GeO8Sn2Zr in Cmm2 was studied in DFT-r2SCAN, where its density equals 6.301 g cm⁻³, its mean nearest-neighbour distance equals 1.972 Å, its unit-cell edge length a equals 6.639 Å, its unit cell dimension b equals 6.689 Å, its c lattice constant equals 6.282 Å and its mean bond length between the Zr site and its 6 nearest neighbours equals 2.088 Å.
As measured, unstrained MnO4Ti2 (spinel, Fd-3m) has a density of 4.37 g/cm³ (pycnometry). MnO4Ti2 in Fd-3m (uniaxial strain ε = +3% along [001]) was studied in DFT-PBEsol, where its density equals 4.679 g cm⁻³, its mean nearest-neighbour distance equals 1.998 Å, its d_min(Mn–first shell) equals 1.982 Å, its longest Mn bond length in the first coordination shell equals 1.982 Å and its average strain perpendicular to the loading direction equals -1.239 %.
Within PBE+D3(BJ), AlB6N6As in Fmm2 is found to have a density of 2.764 g cm⁻³, a mean nearest-neighbour distance of 1.495 Å, a unit-cell edge length a of 2.649 Å, a unit cell dimension b of 6.747 Å, a c lattice constant of 33.73 Å and a mean bond length between the As site and its 3 nearest neighbours of 1.908 Å.
B3P2Sb in P3m1 was studied in DFT-PBE, where its density equals 4.316 g cm⁻³, its mean nearest-neighbour distance equals 2.001 Å, its unit-cell edge length a equals 3.393 Å, its c lattice constant equals 8.343 Å and its mean bond length between the B site and its 4 nearest neighbours equals 2.083 Å.